* extra Fe atom in fluorosilicate glass (SiOF) with 7% F, charge +3, Fermi level at the gap centre, ⟨lowest-energy site⟩ averaged over the simulation cells: DFT (r2SCAN) (remark: not checked against measurements; the glass is a bond-switching model) E$_{sol}$ vs. bulk Fe 8.40 eV, E$_{sol}$ (ref. free Fe atom) 3.78 eV
* NbN (niobium(III) nitride) [No. 187], Y-on-Nb substitution, element-rich limits at μ$_i$ = μ$_i$(pure element) or where a vacancy formation energy reaches zero, other compounds neglected: RPBE on r2SCAN geometries (remark: not checked against measurements) heat of solution of bulk yttrium at the Nb-rich limit 1.23 eV, heat of solution of bulk yttrium at the N-rich limit -0.67 eV
* TaN (tantalum(III) nitride) [No. 187], Sb interstitial defect: optB86b-vdW on r2SCAN geometries (remark: not checked against measurements; it pushes an atom of N off its site) E$_{sol}$(Sb) vs. bulk Sb 14.26 eV
* AlMo$_3$ [No. 223], P bound to the Mo vacancy, P coordinated by 11 Mo and 1 Al, one Al displaced from its site onto the Mo sublattice, vacancy formation energy included, P referenced to P2 gas and removed Mo to elemental Mo: DFT (r2SCAN) (remark: not checked against measurements) heat of solution without zero-point correction -0.10 eV, ZPE-corrected solution energy -0.08 eV
* IrSi [Pnma], interstitial I, most stable site, I taken from I2 gas: RPBE on rescaled r2SCAN geometries (remark: not checked against measurements; the lowest interstitial has a host atom off its site, which may take a high barrier to reach; the small cell strains the interstitial, raising its energy) heat of solution without zero-point correction 5.90 eV, solution energy including r2SCAN zero-point energy 5.92 eV
* Ag (metallic silver) [No. 225], substitutional Ni impurity: PBEsol on r2SCAN geometries (remark: not checked against measurements) E$_{sol}$(Ni) vs. bulk Ni 0.74 eV
* AlCTi$_2$ [No. 194], F bound to the Al vacancy, F coordinated by 3 Ti, vacancy formation energy included, F referenced to F$_2$ gas and removed Al to elemental Al: DFT (r2SCAN) (remark: not checked against measurements) heat of solution without zero-point correction -1.95 eV, ZPE-corrected solution energy -1.92 eV
* ZrSi$_2$ (zirconium disilicide) [No. 63], Mg-on-Zr substitution: PBEsol on r2SCAN geometries (remark: not checked against measurements) solution energy of Mg relative to bulk Mg and bulk Zr 2.91 eV